CaOsO3 in Cmcm by r²SCAN => magnetization M 0.0 Bohr magnetons per atom
ThBN in Cmcm by r²SCAN => magnetization M 0.0 Bohr magnetons per atom
CsBiOSe in P4/nmm by HSE => magnetization M 0.0 Bohr magnetons per atom
PbHB2O4F in P1 by r2SCAN+rVV10 => magnetization M 0.0 Bohr magnetons per atom